Q: What does r2SCAN give for hexagonal Fe1 Hf6 Pb2 (P$\bar{6}$2m, #189)?
A: The volume is 21 Å³ per atom.